First-principles data

When monoclinic Zr4Ta2C5 in C2/m is calculated with r2SCAN, the density of states within about 0.4 eV of the Fermi energy is 0.279 states/eV per atom. When a neutral N-site vacancy (V_N) (next to 3 Sc and 3 Ti) in rhombohedral Sc5Ti3N8 in R-3m (32-atom supercell) is calculated with HSE06, the density of states within about 0.4 eV of the Fermi energy is 0.222 states/eV per atom.